formula	theory	remark	exchange rate per path with a surface atom at 25 °C [s⁻¹]	exchange rate per path with a surface atom at 100 °C [s⁻¹]	exchange rate per path with a surface atom at 250 °C [s⁻¹]	exchange rate per path with a surface atom at 400 °C [s⁻¹]
gallium adatom on gold (111)	transition-state theory on r2SCAN+rVV10	this method missed its lab check on barriers; a lower route may have been missed; the prefactor is assumed, and may be tenfold off	390000	8.5e+06	2.8e+08	2e+09
tin adatom on copper (100)	transition-state theory on RPBE with r2SCAN+rVV10's prefactor	the same calculation in r2SCAN+rVV10 missed its lab check on barriers; the prefactor is assumed, and may be tenfold off	2.9	720	380000	1.3e+07